Simulation summary

According to GGA-PBEsol, Mn2CoMg (F-43m, cubic) (remark: doubtful) has a lattice constant a of 5.827 Å, a mass density of 6.482 g/cm3 and an average nearest-neighbor distance of 2.523 Å. At the GGA-PBEsol level, Fe2Mg2OTe3 (P-4m2, tetragonal) (AFM ↑↓↑↓) shows a largest atomic spin magnetic moment of 2.759 μ_B, an energy difference E − E(ferromagnetic start) of -172.2 meV per Fe atom and a mean density of states in a window of roughly ±0.4 eV centred on E_F of 0.807 states/eV per atom. At the r²SCAN level, IrCu2Ni (I4/mmm) shows a formation energy from the elements of 0.16 eV atom⁻¹. According to GGA-PBEsol, Mo4NiGaC2 (P-6m2, hexagonal) (remark: doubtful: two programs disagree under PBEsol) has an extinction coefficient k at 589 nm of 3.540.